DFT results

compound	space group	method	remark	result
(SCl3)2(S2O7)	C2	r2SCAN+D4	-	mean atomic volume 21.2 Å³ per atom
Heusler ErPd2Sn	-	DFT (r2SCAN)	4f moments left out	magnetic moment 0.00 μB per atom